Simulation summary

Task: estimate the PET-MAD-S 1.6 (machine-learned potential) result for BaSr3Pb4 intermetallic in Cm (-0.5% biaxial strain in the (001) plane).
Answer: atomic volume 37.9 A^3/atom

Task: estimate the SCAN result for hafnium zirconium tin sulfide (HfZrSnS6) in P3m1 (remark: doubtful: it includes the strain energy of another functional's geometry).
Answer: formation energy -0.99 eV per atom

Task: estimate the PBE+rVV10L result for trigonal Te in P3221.
Answer: minimum optical phonon frequency ω_min at the Γ point (imaginary modes negative) 80.65 1/cm

Q: What does BLYP give for copper aluminum telluride in P3m1?
A: The atomic volume is 30.9 A^3/atom.

Task: estimate the DFT (r2SCAN) result for indium gallium aluminum phosphide (InGa3AlP5) in R3m (+1.5% biaxial strain in the (0001) plane).
Answer: low-frequency dielectric constant 11.6

Q: What does PET-OMat-S (machine-learned potential) give for cesium lithium gallium chloride (Cs2LiGaCl6) in P4/mmm?
A: The formation energy is -1.72 eV per atom.

Task: estimate the DFT (r2SCAN) result for hexagonal WSi2 in P6222 (+2.25% biaxial strain in the (10-10) plane).
Answer: calculated energy band gap 0.15 eV
In the lab, WSi2 (hexagonal, P6222) shows a band gap of 0.4 eV (film, thermal gap from intrinsic region above 800 K, metastable phase, sheet resistivity vs temperature).

Q: What does DFT-PBE give for W7Mo intermetallic in C2/m (+0.8% uniaxial strain along [010])?
A: The atomic volume is 16.1 A^3/atom.